## V_O+H near the SiO2/4H-SiC polar-face interfaces, 2.6 Å into the amorphous SiO2 from interface 1, the Si face (0001) of 4H-SiC against SiO2
HISS results
remark: one site in one model; shallow levels aren't counted; the passivant doesn't stay bonded at the defect
favored charge state with the Fermi energy at the 4H-SiC VBM: 1 e
most stable charge state when EF lies at the CBM of 4H-SiC: -1 e